DFT results

ZnCo<sub>3</sub> [Pm-3m] by DFT (r2SCAN) -> volumetric mass density 8.80 g/cm3, energy above the lowest-energy combination of other phases 94 meV atom⁻¹, E<sub>coh</sub> 3.85 eV per atom, total density of states (TDOS) at E<sub>F</sub> 0.93 per eV per atom
GaCr<sub>2</sub>Ge [P4/nmm] by DFT (r2SCAN) -> volumetric mass density 6.79 g/cm3, energy above the lowest-energy combination of other phases 56 meV atom⁻¹, E<sub>coh</sub> 3.44 eV per atom, total density of states (TDOS) at E<sub>F</sub> 0.33 per eV per atom
Mo<sub>2</sub>V<sub>2</sub>TaC<sub>3</sub> [I4/mmm] by DFT-PBEsol -> volumetric mass density 9.38 g/cm3, energy above the lowest-energy combination of other phases 126 meV atom⁻¹, total density of states (TDOS) at E<sub>F</sub> 0.45 per eV per atom
Ca<sub>2</sub>GaC<sub>2</sub>N<sub>5</sub> [P2<sub>1</sub>] by DFT (r2SCAN) -> volumetric mass density 2.98 g/cm3, energy above the lowest-energy combination of other phases 95 meV atom⁻¹, E<sub>coh</sub> 5.47 eV per atom
SmCr2Si2 [I4/mmm] by DFT (r2SCAN) -> volumetric mass density 5.89 g/cm3, total density of states (TDOS) at E<sub>F</sub> 0.418 per eV per atom
CoSi<sub>2</sub>Bi [P2<sub>1</sub>/m] by r²SCAN+rVV10 -> volumetric mass density 7.54 g/cm3, energy above the lowest-energy combination of other phases 45 meV atom⁻¹, E<sub>coh</sub> 4.56 eV per atom, total density of states (TDOS) at E<sub>F</sub> 0.32 per eV per atom
Sr2LaFe3O9 [P-3c1] by r²SCAN+U -> volumetric mass density 5.94 g/cm3, energy above the lowest-energy combination of other phases -1 meV atom⁻¹
Rb<sub>3</sub>AgO<sub>4</sub>NF [P-62m], NM calculation by DFT (r2SCAN) -> volumetric mass density 3.89 g/cm3, E<sub>coh</sub> 3.49 eV per atom